Simulation summary

Formula  System  Theory  Remark  Nuclear quadrupole coupling constant C_Q of ¹⁷O [MHz]
a-InGaZnO<sub>4</sub> cooled at a rate of 270 × 10¹² K/s  O atom (bonded to 1 In and 2 Ga; to 2 In and 2 Ga without the defect; 3.65 Å from the defect) at interstitial H (charge +1; as a hydroxyl; nearest metals Zn at 2.4 Å, In at 2.6 Å, Ga at 2.6 Å, In at 2.8 Å and In at 2.9 Å)  LAK on r2SCAN geometries  such values missed their lab check; a learned potential made the glass  3.44